Calculated properties

With r²SCAN, we obtain for Ti4Si3Ge (Fmmm) (-1.2% uniaxial strain along [001]) an average DOS within approximately ±0.2 eV of the Fermi level of 0.547 states/eV per atom, an E(ε) − E(0) of 0.539 meV atom⁻¹ and an applied uniaxial stress (σ > 0 for tension) of -0.828 GPa.
Calculations on CoPtGeSi (P21) (+1.2% uniaxial strain along [100]) with GGA-PBE yield an average DOS within approximately ±0.2 eV of the Fermi level of 0.543 states/eV per atom, an E(ε) − E(0) of 0.430 meV atom⁻¹ and an applied uniaxial stress (σ > 0 for tension) of 0.771 GPa.